First-principles data

[PBEsol] orthorhombic Mg6CuGa (#38), +2.25% shear strain between [100] and [010] (remark: doubtful: the k-mesh, or the interpolation on it, may be too coarse): density of states within about 0.2 eV of the Fermi level = 0.293 states/eV per atom
[vdW-DF-C09] Ga4NPAs2 (P3m1): density of states within about 0.2 eV of the Fermi level = 0.070 states/eV per atom
[vdW-DF] HfTiAg (I4mm): density of states within about 0.2 eV of the Fermi level = 0.558 states/eV per atom, mean Fermi velocity = 3.775 10⁵ m/s
[LAK] rhombohedral PtCo2CuAl4 (#166), on the lattice of NiCo2CuAl4: density of states within about 0.2 eV of the Fermi level = 0.247 states/eV per atom
[mBEEF] tetragonal Ni3Co4Ga (#123): density of states within about 0.2 eV of the Fermi level = 0.772 states/eV per atom, spin polarisation near the Fermi level = -61.28 %, largest spin moment on one atom = 1.843 μB
[r2SCAN+rVV10] CoMn7 (Fm-3m) (remark: not the ground state; doubtful): density of states within about 0.2 eV of the Fermi level = 1.299 states/eV per atom
[r2SCAN+rVV10] rhombohedral chromium aluminum carbide (Cr2AlC) (#160): density of states within about 0.2 eV of the Fermi level = 0.753 states/eV per atom, mean Fermi velocity = 2.766 10⁵ m/s
[vdW-DF-C09] WPt7 (I4/mmm): density of states within about 0.2 eV of the Fermi level = 1.028 states/eV per atom
[PBEsol] orthorhombic WRu2Co (#25), on the lattice of NbRu2Co: density of states within about 0.2 eV of the Fermi level = 0.853 states/eV per atom
[HSE06] tetragonal Ni5Au2Sb (#139) (remark: doubtful: it relaxed to a cell whose proportions differ from the given one's by over 8%): density of states within about 0.2 eV of the Fermi level = 0.397 states/eV per atom
[PBEsol] tetragonal Mo7Cu (#139), on the lattice of V7Cu: density of states within about 0.2 eV of the Fermi level = 0.788 states/eV per atom
[SCAN+rVV10] cubic copper(I) hexafluoroantimonate (CuSbF6) (#225): density of states within about 0.2 eV of the Fermi level = 0.288 states/eV per atom, spin polarisation near the Fermi level = -86.32 %, largest spin moment on one atom = 0.205 μB
[HSE06] tetragonal RuNiAl2 (#123): density of states within about 0.2 eV of the Fermi level = 0.205 states/eV per atom, mean Fermi velocity = 8.123 10⁵ m/s, shear modulus (Hill average) = 116.2 GPa, Young's modulus (Hill average) = 290.3 GPa, elastic constant C11 = 335.4 GPa, elastic constant C12 = 134.3 GPa
[AM05] tetragonal La3SnN2 (#139): density of states within about 0.2 eV of the Fermi level = 0.559 states/eV per atom
[TPSS] cubic Ag7Ge (#225), +0.5% biaxial strain in the (001) plane: density of states within about 0.2 eV of the Fermi level = 0.278 states/eV per atom
[AM05] rhombohedral Cr4WC4N (#166): density of states within about 0.2 eV of the Fermi level = 0.879 states/eV per atom, spin polarisation near the Fermi level = 41.06 %, largest spin moment on one atom = 1.886 μB
[PBEsol] tetragonal VNi2Zn3 (#123), on the lattice of NbNi2Zn3: density of states within about 0.2 eV of the Fermi level = 0.587 states/eV per atom
[r2SCAN+rVV10] tetragonal Ta3Ni4 (#139): density of states within about 0.2 eV of the Fermi level = 0.452 states/eV per atom
[r²SCAN] monoclinic OsRuRh8 (#10), -2% biaxial strain in the (100) plane (remark: doubtful: the average over energy may be far from the value at the Fermi level itself, and can even change the other way): density of states within about 0.2 eV of the Fermi level = 1.097 states/eV per atom
[WC] rhombohedral Sc2AsTe (#166), +3% uniaxial strain along [11-20]: density of states within about 0.2 eV of the Fermi level = 0.507 states/eV per atom, mean Fermi velocity = 4.327 10⁵ m/s
[AM05] W5Sb4 (I4/m): density of states within about 0.2 eV of the Fermi level = 0.648 states/eV per atom
[HSE06] FePt6Pd (Pmm2): density of states within about 0.2 eV of the Fermi level = 0.636 states/eV per atom, spin polarisation near the Fermi level = -40.60 %, largest spin moment on one atom = 3.686 μB
[r²SCAN] orthorhombic Fe2PdAl2B2 (#65), -2.4% biaxial strain in the (001) plane: density of states within about 0.2 eV of the Fermi level = 0.292 states/eV per atom, spin polarisation near the Fermi level = 11.60 %, largest spin moment on one atom = 1.534 μB
[r²SCAN] trigonal Y3AgCd2 (#164): density of states within about 0.2 eV of the Fermi level = 0.776 states/eV per atom
[MS2] tetragonal CeAu2Si2 (#139), on the lattice of CeCu2Si2: density of states within about 0.2 eV of the Fermi level = 1.049 states/eV per atom
[LDA] orthorhombic Zr3Ta3Ir2 (#25): density of states within about 0.2 eV of the Fermi level = 0.773 states/eV per atom
[PBEsol] tetragonal Y5Cu4Al (#123): density of states within about 0.2 eV of the Fermi level = 0.601 states/eV per atom, shear modulus (Hill average) = 38.41 GPa, Young's modulus (Hill average) = 98.54 GPa, elastic constant C11 = 119.0 GPa, elastic constant C12 = 51.53 GPa, elastic constant C13 = 56.45 GPa
[WC] hexagonal Mo3Ge (#194): density of states within about 0.2 eV of the Fermi level = 0.665 states/eV per atom
[WC] orthorhombic BaPdBi2 (#63): density of states within about 0.2 eV of the Fermi level = 0.361 states/eV per atom
[OFR2] tetragonal KHg4Bi3 (#123), -4.5% biaxial strain in the (001) plane, other dimensions held (remark: doubtful): density of states within about 0.2 eV of the Fermi level = 0.387 states/eV per atom
[r²SCAN] IrMn7 (Fm-3m): density of states within about 0.2 eV of the Fermi level = 0.729 states/eV per atom, spin polarisation near the Fermi level = -44.11 %, largest spin moment on one atom = 3.801 μB
[LDA] hexagonal URhGa (#189): density of states within about 0.2 eV of the Fermi level = 1.796 states/eV per atom, spin polarisation near the Fermi level = 52.58 %, largest spin moment on one atom = 1.400 μB